(11-20)-oriented rhombohedral GaBSb₂ surface (space group R3m), t_film = 8.0 Å by DFT (LDA) -> calculated band gap 0.4 eV
rocksalt lead telluride, neutral Cuᵢ, 32-site supercell by DFT-PBE -> largest shift of a host atom 0.247 Å
monoclinic Ga₉InAl₂N₁₂ (space group Cm) by rev-vdW-DF2 -> mean electron mass 0.18 electron masses
corundum-type In2O3 (space group R-3c), (0001) surface, 9.7 Å film by DFT-PBEsol -> surface energy 1.2 J/m²